First-principles data

LiZr5 [P4/mmm, no. 123] | DFT (r2SCAN) (remark: doubtful) | Drude plasma energy (along c) 2.782 eV
AgAsCs2 [Cmcm, no. 63], +3% (001) biaxial strain | DFT (PBEsol) (remark: doubtful) | mean electronic relative permittivity 7.342 | long-wavelength refractive index (mean over directions) 2.710